First-principles data

| Formula | Symmetry | Method | Remark | Density [g/cm^3] |
|---|---|---|---|---|
| PuPt5 | P6/mmm | r²SCAN | - | 18.5 |
| La2Pd3Ga4Si | P-4m2 | r²SCAN | - | 7.69 |
| Sr<sub>2</sub>Ba<sub>3</sub>As<sub>3</sub> | P6<sub>3</sub>/mcm | r2SCAN+rVV10 | - | 4.90 |
| V<sub>2</sub>GaO<sub>6</sub> | P4<sub>2</sub>nm | r2SCAN+U | - | 5.05 |
| Au<sub>3</sub>CuHf<sub>2</sub> | P4mm | r²SCAN | elastically unstable | 15.9 |
| UTeS | Pnma | r²SCAN | - | 8.81 |
| SrIr4Ge6 | I-42m | r²SCAN | elastically unstable | 10.8 |
| MoMn<sub>2</sub>Ge | I4/mmm | r²SCAN | elastically unstable | 8.11 |
| InBi<sub>3</sub>O<sub>7</sub> | C222<sub>1</sub> | r²SCAN | - | 8.91 |
| Th3Ga2 | P4/mbm | r²SCAN | - | 10.2 |
| BaSrCo2O6 | P-6m2 | r2SCAN+U | - | 5.77 |
| Sn<sub>2</sub>In<sub>6</sub>Mg | P-3m1 | r²SCAN | elastically unstable | 6.63 |
| Sr2Pd4CuSb3 | P-4m2 | r²SCAN | - | 7.73 |
| In<sub>2</sub>FeTeO<sub>8</sub> | Cmmm | r2SCAN+U | - | 6.34 |
| Y2Ag3ScS6 | C2/m | r²SCAN | - | 4.63 |
| Ga<sub>2</sub>Cu<sub>2</sub>Pd | C2/m | r²SCAN | - | 9.21 |